DFT results

We ran r2SCAN+rVV10 on a bilayer of H-WSTe (S-W-Te from the bottom) with its upper layer shifted 5/6 of the cell's long diagonal from AbA AbA stacking (sites lettered from the bottom, anions in capitals, AbA BcB is at 1/3) (remark: not checked against measurements; rough, as the gap is nearly or fully closed) and found that its ΔE relative to AbA BcB stacking is 52.53 meV per unit cell, its d_int (distance between the layers' facing atomic planes) is 3.690 Å and its electrostatic potential of the top vacuum region relative to the bottom one is 2733.5 mV.

When a Ga atom (bonded to 4 O; to 5 O without the defect; 2.47 Å from the defect) at an O vacancy holding one H (charge +1; as H on metal; the missing O was bonded to 2 Ga and 1 Zn; nearest metals Zn at 1.9 Å, Ga at 2.0 Å, Ga at 2.5 Å, Ga at 3.1 Å and Ga at 3.2 Å) in amorphous Ga-Zn oxide (Ga:Zn = 2:1) is calculated with LAK on r2SCAN geometries (remark: such values missed their lab check; a learned potential made the glass), the ⁷¹Ga C_Q is 6.6 MHz.

We ran HSE06 ΔSCF on r2SCAN+rVV10 geometries on a Cl atom (bonded to Ti, and to Ti of the surface; accepting an H bond from O; one of 2 alike) of intact adsorbed TiCl4 on hydroxyl-covered anatase TiO2(001) with a terminal OH density of 4.7 × 10¹⁴ cm⁻² (adsorbed at an areal density of 0.78/nm²) (remark: not checked against measurements; the real surface's full reconstruction is left out; a bond of the surface opens) and found that its E_B(Cl 2p3/2) − E_B(Cl 2p3/2, Cl bonded to Ti in TiCl4 gas) is -1.30 eV.

We ran HISS on the complex formed by an oxygen vacancy and titanium replacing indium in bixbyite In2O3 (No. 206) (In sublattice position coordinated by 6 O atoms, mean separation 2.19 Å, total spin magnetization 1 μB (charge state +2), 0 μB (charge state +1), metastable state of the +1 defect) (remark: a lower state was found; one charge is never the lowest (negative U); the pair isn't bound at some charges; from an extrapolated curve; such barriers missed their lab check, and real ones can be far lower) and found that its classical electron-capture energy barrier from the crossing of the configuration-coordinate curves, initial charge +2 is 0.03 eV and its Marcus barrier for electron capture in charge state +2 is 0.05 eV.

We ran HSE06 on r2SCAN geometries on an In atom (neighbours O at 2.14, 2.17, 2.18, 2.24 and 2.27 Å; H at 1.93 Å; nearest metal Zn at 3.19 Å; 1.93 Å from the defect) at an O vacancy with one H 2.2 Å away (charge 0; as H on metal; the missing O was bonded to 2 In and 1 Ga; the metals nearest to the vacant site are Ga at 1.7 Å, In at 2.0 Å, In at 2.4 Å, Ga at 3.4 Å and Zn at 3.5 Å) in a-InGaZnO (In:Ga:Zn = 3:1:2) (remark: a learned potential made the glass; this form is never the stable one in HSE06) and found that its N_s↑ − N_s↓ in the atom's PAW sphere is 0.010 electrons, its l = 1 projected spin population in the atom's PAW augmentation sphere is 0.012 electrons and its local d spin magnetization in the PAW sphere is 0.005 electrons.

We ran DFT (r2SCAN) on ZnInGaO4 (R3m) (ordered model) and found that its on-site force constant of Ga along the softest direction is 17.6 eV/Å², its on-site IFC of Ga (intermediate axis) is 20.7 eV/Å² and its on-site force constant of Ga along the stiffest direction is 20.7 eV/Å².

When an yttrium adatom on tungsten (100) is calculated with transition-state theory on RPBE with r2SCAN+rVV10's prefactor (remark: the same calculation in r2SCAN+rVV10 missed its lab check on barriers), the hopping rate per path in the easiest direction at 25 °C is 3.8 s⁻¹, the hopping rate per path in the easiest direction at 100 °C is 930 s⁻¹, the hopping rate per path in the easiest direction at 250 °C is 500000 s⁻¹ and the hopping rate per path in the easiest direction at 400 °C is 1.6e+07 s⁻¹.

We ran r2SCAN+rVV10 with HSE06 band edges on manganese replacing bismuth in rhombohedral Bi2Se3 (remark: a charge may not be stable; this method missed its lab check) and found that its q_max (stable charge states) is 1 e.

We ran DFT (r2SCAN) on interstitially incorporated Co in amorphous Zr2Al2O7 (charge state +1, averaged over the lowest-energy site in each cell) (remark: a learned potential made the glass) and found that its Bader charge of Co is 0.90 e and its total magnetisation is 2 μ_B.

When the etch step (*N)2(*NH)SiF + HCl(g) → (*N)(*NH)SiClF + *NH (HCl breaking the Si-N back bond (to *N)) on β-Si3N4(0001) terminated with 6.0 NH2/nm² and 6.0 NH/nm² (A = 1.50 nm² per surface cell) is calculated with RPBE//r2SCAN+rVV10 (remark: r2SCAN+rVV10 missed its lab check on barriers; a higher saddle may lie on the way; the saddle covers only a later part of the step; the saddle covers only part of the step), the backward reaction barrier is 0.20 eV.

We ran hybrid DFT (HSE06) on Al-vacancy defect near the interface between Al2O3 and Al0.25Ga0.75N(0001) (6.0 Å into Al0.25Ga0.75N from interface 1, Ga-polarity (0001) face of Al0.25Ga0.75N touching Al2O3, 4 bonds to N) (remark: one site in one model; this method missed its lab check) and found that its effective U for charge state -1 is 0.47 eV and its effective U for charge state -2 is 0.43 eV.

We ran LAK on r2SCAN geometries on an In atom (bonded to 6 O; to 5 O without the defect; 2.47 Å from the defect) at interstitial H (charge -1; as a hydroxyl; nearest metals Ga at 2.4 Å, In at 2.5 Å, In at 2.6 Å, Ga at 3.1 Å and In at 3.2 Å) in amorphous indium-gallium oxide (1:1 In:Ga) (remark: such values missed their lab check, which had only other elements; a learned potential made the glass; metals trap two of the electrons, and in HSE06 such forms are almost never as stable as charge +1; includes a lasting rearrangement of the glass; the sign means little, as η is near 1) and found that its ¹¹⁵In NQCC (C_Q) is -178 MHz.

We ran rev-vdW-DF2//r2SCAN+rVV10 on the reaction HCl(g) → HCl(surface, split or whole) on reconstructed α-cristobalite SiO2(101) with NH2, after adsorbing 2.5 HCl per nm² (A = 1.63 nm² per surface cell) (remark: not checked against measurements; the surface is metastable, as it has a lower form) and found that its avg. reaction energy, zero to current coverage is -0.94 eV and its mean energy change of the reaction on going from 1.2 nm⁻² to this coverage is -1.03 eV.

When the complex formed by a silicon-on-hafnium antisite defect and nitrogen replacing oxygen in zircon-type HfSiO4 (lowest-energy structure taken separately for each charge) is calculated with hybrid DFT (HSE06) (remark: the supercell may bias an open shell's anisotropy; a charge isn't stable at this strain; not checked against measurements), the (+1/0) charge transition level above the VBM at +1% strain under uniaxial stress along [100], most favorable defect orientation is 2.528 eV.

When Ir(EtCp)(cod) adsorbed on Ir(111) precovered with 3.7 CO per nm² (1.61 nm² cell, cod: 1,5-cyclooctadiene) is calculated with rev-vdW-DF2, the length of the longest C-C bond within the adsorbed species is 1.54 Å, the longest Ir-C bond length in the adsorbate is 2.28 Å and the length of the C–H bond in the adsorbed state is 1.14 Å.

When an O atom (bonded to 4 Zn; 3.38 Å from the defect) at interstitial H (charge -1; as H on metal; nearest metals Zn at 1.6 Å, Zn at 1.7 Å, Zn at 2.3 Å, Zn at 2.5 Å and Ga at 2.9 Å) in amorphous gallium-zinc oxide (1:2 Ga:Zn) is calculated with DFT (r2SCAN) (remark: such values missed their lab check; a learned potential made the glass; usually not the lowest form at this charge), the ¹⁷O C_Q is 3.86 MHz and the asymmetry parameter of the nuclear quadrupole interaction is 0.33.